First-principles data

[r2SCAN] RbLiCrO4 in P31c, No. 159, neutral V_Cr, 42 atoms/cell: total spin moment per cell = 6 μB, largest on-site spin moment = 1.435 μB
[HSE06] Pd3NiSe4 in P42/m, No. 84, Sb_Pd (site 1 of 2), 1 out of 12 (remark: doubtful: it includes the strain energy of another functional's geometry): energy of substitution = 1.4 eV
[LDA] cuprous aluminum tetrabromide in P-42c, No. 112, Sn_Al, 1 out of 4 (remark: doubtful): total spin moment per cell = 0.000 μB, largest on-site spin moment = 0.000 μB
[PBEsol] LaAgSeTe in P21/c, No. 14, neutral Te_Se, pure-element reservoirs, 32-atom supercell: E_f = 0.9 eV
[BEEF-vdW] VSnO4 in I41md, No. 109 (remark: doubtful: it includes the strain energy of another functional's geometry): formation energy per atom = -1.9 eV per atom
[PBEsol] La9Ga4 (101) in I4/m, No. 87, 9.3 Å thick: work function = 2.6 eV
[HSE06] Ni6AuZn5 in P2/m, neutral Zn vacancy (next to 8 Ni and 4 Zn), 24-atom cell: mean density of states in a window of roughly ±0.4 eV centred on EF = 0.301 states/eV per atom
[MACE-MPA-0 (machine-learned potential)] Rh4InSn6 (001) in I-42m, No. 121, 14.5 Å thick: γ_surf = 0.9 J m⁻²
[r2SCAN+SOC] Cd4SnS5 (110) in I4/mmm, No. 139, 10.9 Å thick (remark: doubtful: it includes the strain energy of another functional's geometry): γ_surf = 0.3 J m⁻²
[PBEsol] WCo5Pt6 in Cmmm, No. 65 (remark: without LO-TO splitting): highest optical phonon frequency at Γ = 256 1/cm
[SevenNet-l3i5 (machine-learned potential)] Pt2BiSbAs2 in P21, No. 4: transverse sound velocity vt of the polycrystalline aggregate = 1.565 km/s, θD from the mean sound velocity = 188.7 K
[BLYP] CsAgF3 in Cmmm, No. 65, neutral V_Cs, pure-element reservoirs, 30-atom supercell: E_f = 5.7 eV
[OFR2] Ca3Ag8Ga in Cm, No. 8, neutral V_Ag (site 2 of 4), pure-element reservoirs, 36-atom supercell (remark: doubtful: it includes the strain energy of another functional's geometry): E_f = 1.0 eV
[r2SCAN] Hf3IrAu2Al3 in P31m, No. 157, neutral Hf_Au, 27 atoms/cell: average outward relaxation of the first-neighbor shell around the defect = 0.047 Å, maximum displacement of a host atom from its unrelaxed position = 0.146 Å
[HSE12s+SOC] ScPtAl in Pnma, (001) surface, 3.8 Å film: work function = 3.2 eV
[HSE06] CsInVCl6 (11-20) in P312, No. 149, 13.0 Å thick (remark: not the ground state): computed band-gap energy = 2.4 eV